r²SCAN gives the (010) surface of InAlN2 (Pna21) a surface energy of 1.95 J/m2.
r²SCAN predicts that the (111) surface plane of monoclinic W3Nb6Ta (P21/m) has a surface energy of 2.86 J/m2.
r²SCAN gives the (131) surface of Mo5B6 (Cmmm) a surface energy of 2.21 J/m2.
r²SCAN gives the (11-21) surface of YIrZn (P-62m) a surface energy of 1.28 J/m2.